[r2SCAN+SOC] (100) ordered W0.5Mo0.5 surface (C2/m), 8.9 Å thick film (remark: doubtful: it includes the strain energy of another functional's geometry): surface energy γ = 3.3 J/m2
[PBEsol] (11-20) AgBiS2 surface (R-3m), 6.0 Å thick film: mean nearest-neighbour distance = 2.635 Å, vertical distance between the film's topmost and bottommost nuclei = 4.011 Å, separation of the closest pair of atoms = 2.582 Å
[r2SCAN] Li2AuGa (F-43m), point defect Si_Ga, on 1 of 8 sublattice sites: mean density of states in a window of roughly ±0.4 eV centred on EF = 0.283 states/eV per atom
[HSE06@PBE] Ga2S2Se (Imm2), (100) surface, 5.6 Å film: E_vac − E_CBM = 4.0 eV
[PBE+D3] SnPbGe2 (P3m1), (11-20) surface, 6.7 Å film: mean density of states in a window of roughly ±0.2 eV centred on EF = 0.434 states/eV per atom
[PBEsol] CuPt-ordered GaP0.5As0.5, neutral point defect Ga_P, 28 atoms/cell: average outward displacement of the defect's nearest neighbors = 0.052 Å, maximum atomic displacement in the host lattice = 0.088 Å
[PBEsol] (11-20) SrMg2Bi2 surface (P-3m1), 7.2 Å thick film: E_vac − E_CBM = 3.7 eV
[SevenNet-0 (machine-learned potential)] (100) PtNiSi2 surface (Pmn21), 3.5 Å thick film: surface energy γ = 1.1 J/m2
[r2SCAN] Hg3Mg3Se5S (P31m) (remark: doubtful: it includes the strain energy of another functional's geometry): formation energy from the elements = -0.8 eV/atom
[RPBE+D3(BJ)] ZnCl2 (R-3m): calculated VBM–CBM gap = 4.4 eV
[r2SCAN] ordered W0.5Mo0.5O3 (P4/nmm), vanadium incorporated on the molybdenum sublattice, on 1 of 4 sublattice sites: substitution energy = 1.0 eV
[PBE] CoPtNi (P3m1): mean density of states in a window of roughly ±0.4 eV centred on EF = 1.211 states/eV per atom, DOS spin polarization near EF = -66.95 %, maximum local spin moment = 1.895 μB
[PBE] (0001) Mn3Sn surface (P63/mmc), 6.5 Å thick film (remark: doubtful): mean density of states in a window of roughly ±0.2 eV centred on EF = 1.217 states/eV per atom, DOS spin polarization near EF = -10.39 %
[PBEsol] Nb6BiSb (Pm-3), point defect In_Sb, on 1 of 4 sublattice sites: substitution energy = 1.4 eV
[PBE] (001) body-centered cubic Mo surface, 4.7 Å thick film: mean nearest-neighbour distance = 2.672 Å, vertical distance between the film's topmost and bottommost nuclei = 2.926 Å, separation of the closest pair of atoms = 2.672 Å
[PBEsol] Ti2WSi6 (C222): a-axis lattice constant = 4.674 Å, lattice parameter b = 8.086 Å, lattice constant c = 6.471 Å
[LDA] HfPtSSe3 (Pm), two-dimensional crystal, 1-layer (remark: doubtful): IP = 5.6 eV
[r2SCAN] ScInN2 (P2/m), O substituting for N (site 3 of 4), 1 in 12: substitution energy = -1.9 eV
[PBE] CuBiOTe (P4/nmm), neutral point defect Cu_Te, 32-atom supercell, elemental reference states (remark: doubtful: it includes the strain energy of another functional's geometry): formation energy E_f = 1.8 eV
[PBEsol] (100) ZrSiSe surface (P4/nmm), 9.0 Å thick film: surface energy γ = 1.8 J/m2
[SCAN] calcite-type TiBO3 (R-3c): maximum local spin moment = 0.944 μB
[vdW-DF2] (110) NaTl surface (Pm-3m), 10.9 Å thick film: work function = 2.6 eV
[PBE] Ge2N2O (Imm2), (110) surface, 5.9 Å film: IP = 6.4 eV
[PBE] (100) ordered Zr0.5Ti0.5Si surface (Pmn21), 3.7 Å thick film: work function = 4.0 eV